{"formula": "aqueous-phase complex formation equilibrium [Ce(H2PO4)(H2O)8]³⁺ + H2PO4⁻ ⇄ [Ce(H2PO4)2(H2O)7]²⁺ + H2O", "case": "ligand, in any protonation state: phosphate", "xc": "ωB97M-V/SMD//B3LYP-D4 with no outer waters", "remark": "this method missed its lab check; the method's mean absolute error on like measurements is 9.3 log units", "lg K for complex formation at 25 °C": 12.7, "standard free energy of reaction (ΔG°_r, 25 °C) [kJ/mol]": -72.4}